{"formula": "O vacancy with added Cl near the amorphous HfO₂/amorphous In₂O₃ interface", "case": "1.0 Å into the amorphous HfO2 from interface 1", "xc": "TASK", "remark": "one site in one model; includes a wider rearrangement of the stack; the same calculation in HSE06 missed its lab check", "E(+3/+1) − E_V, with E_V of amorphous In₂O₃ [eV]": 0.07}